compound	space group	functional	result
NaBiV2O6	I4mm	DFT-PBEsol	mass density 5.69 g/cm3
BiPdMn	#216	DFT-r2SCAN	highest magnetic moment on any atom 4.28 Bohr magnetons; saturation magnetization 0.78 T; magnitude of the spin polarization at the Fermi level 19 %; min(E_non-FM) − E_FM 96 meV per magnetic atom
NiUGe	#62	DFT-r2SCAN	mass density 11.41 g/cm3; E_hull (compound itself excluded from the hull) -60 meV atom⁻¹; cohesive energy 5.18 eV atom⁻¹; DOS at E_F 0.77 per eV per atom
FeCu₂I₄	#121	r2SCAN+rVV10	net spin moment 0.00 μB/atom